Task: estimate the PBE0-D3(BJ)//ωB97X-D3(BJ) result for the electron-induced loss of a singly charged fluorine cation from gas-phase CoF$_3$ leaving neutral CoF$_2$ and 2 free electrons (remark: not checked against measurements).
Answer: thermochemical reaction threshold ΔE(0 K) 20.43 eV

Q: What does HSE06 at r2SCAN's lattice give for hydrogen in an interstitial position adjacent to hydrogen in an interstitial position in HfSiO$_4$ (I4$_1$/amd, tetragonal) (charge 0, C2 symmetry, local vibrational mode: the 2nd highest of 2, mainly a rattling of the whole H2 molecule)?
A: The harmonic frequency ω is 1206 1/cm.

Task: estimate the HSE06 on r2SCAN+rVV10 geometries result for gallium-doped wurtzite Al$_{0.75}$Sc$_{0.25}$N (50% of cation sites) (stress-free, one quasi-random Ga24Sc12Al12N48 cell, lowest unconstrained path found for polarization reversal in 48 formula units).
Answer: calculated band gap E$_g$ (at the transition state) 3.68 eV

Task: estimate the scalar-relativistic r2SCAN result for a two-atom system of uncharged H and Cd in free space (lowest electronic state found, spin-unrestricted).
Answer: ⟨S^2⟩ at 1.2 Å separation 0.75, ⟨S^2⟩ at 1.3 Å separation 0.75, ⟨S^2⟩ at 1.4 Å separation 0.76 and ⟨S^2⟩ at 1.5 Å separation 0.76